Compound & Symmetry & System & Theory & Remark & Result \\
\hline
the aqueous cleavage of the Si-N bond of Si(NHSiH3)2(NH2)-NH2 (a cluster model of silicon nitride) by water (helped by H3PO4) & - & 3 further explicit waters, etchant at 1 mol/L, associative path & ωB97M-V/SMD//B3LYP-D4 & this method missed its lab check & Gibbs energy of the third reaction intermediate (adduct) minus the summed Gibbs energies of the individual reactants at 25 °C -19.8 kJ mol⁻¹; ΔG$_{TS4}$ relative to the sum of the isolated reactants (H transfer, T = 25 °C) -19.6 kJ mol⁻¹; free energy of the adduct INT4 relative to the isolated reactants at 25 °C -31.1 kJ mol⁻¹; free energy of TS5 (Si-O bond breaking) at 25 °C with respect to the separated reactants -1.6 kJ mol⁻¹; relative free energy ΔG of the adduct IM5 at 25 °C (separated reactants taken as zero) -43.7 kJ mol⁻¹; free-energy change at 25 °C on going from the separated reactants to the sixth transition state (cleavage of the Si-N bond) -19.9 kJ mol⁻¹ \\
the gas-phase reaction Ta(GeH3)Cl4 → TaCl4 + GeH3 & - & - & PBE0-D3(BJ) & not checked against measurements & DH_298 (bond dissociation enthalpy) 172.1 kJ mol⁻¹; molar reaction entropy Δ_rS_m at 298 K and 1 bar 151 J/(mol K) \\
gas-phase dissociation HfCp2Me⁺ → HfCp2 + CH3⁺ & - & - & ωB97M-V//ωB97X-D3(BJ) & not checked against measurements; a ground state's spin is unsure & 0 K dissociation energy 7.48 eV \\
the first transition state in the aqueous cleavage of the Si-C bond of Si(OH)3-CH3 (a cluster model of a low-k organosilicate) by acid hydrolysis with H3O⁺ & - & 3 further explicit waters, etchant at 1 mol/L, dissociative path; at this point: Si-C breaks and H transfer & B3LYP-D4/C-PCM & - & Si–C distance to the leaving group 1.994 Å; absolute value of the imaginary frequency 615 cm^-1 \\
α-cristobalite SiO2(101) with 4.9 single silanols per nm² & - & band of the C-C stretch of CH bonded to two C and Hf (the higher in wavenumber of 2 such; 2 modes per cell) at the reacting site after the step O-Hf(C5H5)(NMe2)2* → O-HfH(C5H5)(NMe2)* + MeN=CH2 (earlier: HfCp(NMe2)3 binds at O-H and loses NMe2 as HNMe2), 1.6 nm² cell & r2SCAN+rVV10 & not checked against measurements; the product may have lower forms & out-of-plane IR intensity per cell 0.2 km/mol \\
clean Mo(110) surface & - & reaction Ru(EtCp)2 → C14H17Ru* + H* (by C-H scission; Ru(EtCp)2 = bis(ethylcyclopentadienyl)ruthenium) at a full inhibitor layer of 3-hexyne (bound by hexyne → C6H9* + ½ H2; 3.3 per nm²), surface cell area 1.54 nm², p = 10 Pa & transition-state theory on r2SCAN+rVV10 & not checked against measurements; an unconfirmed saddle; assumes that the H is carried off; the inhibitors move aside, over an unknown barrier; with estimated vibrations & log10 of the net rate per site in s⁻¹ at 150 °C, for this reaction in the absence of competing ones -13.9; log10 of the net rate per site in s⁻¹ at 250 °C, for this reaction in the absence of competing ones -11.5; log10 of the net rate per site in s⁻¹ at 350 °C, for this reaction in the absence of competing ones -9.9 \\
amorphous indium zinc oxide with an atomic In:Zn ratio of 5:1 & - & O atom (bonded to 3 In; 3.11 Å from the defect) at an O vacancy holding one H (charge +1; as H on metal; the missing O was bonded to 3 In; nearest metals In at 2.1 Å, In at 2.3 Å, In at 2.5 Å, In at 3.1 Å and In at 3.2 Å) & r²SCAN & not checked against measurements; a learned potential made the glass; without the cell's charged background, about 0.2 eV higher per unit of positive charge; with the core hole its sign may differ & O 1s binding energy shift in the initial-state approximation, relative to the O mean in the pristine film -0.22 eV; ΔE$_{B}$(O 1s, initial state) with respect to the same site in the defect-free cell 0.16 eV \\
the reaction NiCl2* + Al* → AlCl* + NiCl* on Al/Ni-terminated NiAl(110) & - & - & rev-vdW-DF2 & this method puts whole depositions too far uphill & Δ$_{r}$E for separately adsorbed species -0.94 eV \\
clean Ru(0001) surface & - & bis(ethylcyclopentadienyl)ruthenium adsorbed on a full inhibitor layer of butylphosphonic acid (bound by BuPO3H2 → PC4H10O3* + ½ H2; 5.7 per nm²), less one molecule per cell,, surface cell area 1.57 nm² & r2SCAN+rVV10 & not checked against measurements; the reference layer relaxed to a lower form & ΔE$_{ads}$ for the molecularly adsorbed state (negative = stable) -0.71 eV \\
silicon (100) surface in the 2×1 reconstruction with one fluorine atom at each end of every dimer & - & etch step (*Si)2(*SiF)Si• + CH2F2(g) → (*Si)2(*SiF)SiF + CH2F(g) (the dangling bond taking F from CH2F2), cell area 1.18 nm² & HSE06-D3(BJ)//r2SCAN+rVV10 with a ωB97M-V cluster correction & not checked against measurements & adsorption energy of the pre-reaction complex (negative if exothermic) -0.37 eV; ΔE$_{rxn}$ with reactants and products at infinite separation -0.51 eV; adsorbed product complex energy with respect to the isolated reactants -0.83 eV; desorption energy E$_{des}$ of the volatile product 0.32 eV \\
Ti & P6$_{3}$/mmc & F interstitial migration, slowest diffusion direction, almost isotropic & r2SCAN+rVV10 + harmonic transition-state theory on rescaled r2SCAN geometries and vibrations & not checked against measurements & log10 diffusivity (m²/s, T = 100 °C) -27.4; log10 diffusivity (m²/s, T = 400 °C) -17.9; log10 diffusivity (m²/s, T = 800 °C) -13.5; diffusion E$_{a}$ (local Arrhenius slope, 400 °C) 1.59 eV; base-10 logarithm of the Arrhenius prefactor for diffusion in m²/s at 400 °C -6.1 \\
bare Cu(111) against amorphous Si$_{3}$N$_{4}$ having 4.3 NH$_{2}$ and 4.3 NH sites per nm² & - & initial uptake of tetrakis(tert-butoxo)hafnium after the inhibitor 3-hexyne (100 Pa; a full layer wherever it stays), P$_{prec}$ = 10 Pa & transition-state theory on optB88-vdW//r2SCAN+rVV10 (no better than guessing on published processes) & r2SCAN+rVV10 missed its lab check on sticking probabilities; first steps on ideal surfaces, not a film's selectivity; one patch of a glass that a learned potential made; the slab has a lower form; this approach missed its lab check on selectivity; uptake on Cu(111) is rough & log10 of the ratio of the uptake rate on Cu(111) to that on Si$_{3}$N$_{4}$ at 150 °C -0.5 \\
elementary step cyclo[C(CCHO)CCHCHCH]* → cyclo[C(CCH)CCHCHCH]* + O* on the Rh(211) surface & - & - & r2SCAN+rVV10//rev-vdW-DF2 & not checked against measurements; the slab's lower magnetic state isn't used & Δ$_{r}$E for separately adsorbed species -0.19 eV \\
wurtzite-phase AlN in which 2.08% of the anions are replaced by carbon and 2.08% by oxygen & - & variable-cell relaxation to zero stress, Al$_{48}$CN$_{46}$O supercell & HSE06 & - & stiffened longitudinal acoustic velocity along c 10.78 km s⁻¹ \\
monoclinic HfO$_{2}$ & - & Mg on the Hf site paired with an O vacancy defect, charge -2, on the O site with 4 Hf at 2.14 to 2.25 Å, atom: Mg with 6 O at 2.02 to 2.44 Å, part of the defect & r²SCAN & the vacancy's electrons may be shared out unevenly & net Bader charge on Mg in the ground state 1.70 e \\
amorphous multicomponent oxide with In, Ga and Zn cations in a mole ratio of 2:1:1 & - & O atom (neighbours Zn at 2.02 Å (which has 4 O), In at 2.08 Å (4 O), In at 2.11 Å (4 O), In at 2.25 Å (6 O); 2.39 Å from the defect) at an O vacancy (charge +1; the missing O was bonded to 3 In and 1 Zn; nearest metals In at 1.4 Å, In at 2.5 Å, In at 2.6 Å, Zn at 2.6 Å and Zn at 3.6 Å) & LAK on r2SCAN geometries & not checked against measurements; a learned potential made the glass; it may ionize in a larger cell; this form is never the stable one in HSE06 & A$_{iso}$(¹⁷O) -96.0 MHz; principal ¹⁷O HFCC (smallest in magnitude) -86.0 MHz; ¹⁷O hyperfine tensor eigenvalue of second-largest magnitude -86.0 MHz; largest-magnitude ¹⁷O A-tensor principal component -115 MHz \\